{"compound": "bare Ni(111)", "system": "ordered monolayer of the amine C18H39N (R-NH2 → RNH2*, R = octadecyl), 3.85 molecules per nm², 1 per cell", "method": "rev-vdW-DF2", "remark": "not checked against measurements; uncertain by about 0.2 μB", "change in the ferromagnetic slab's spin moment on coating [μB per molecule]": -0.2}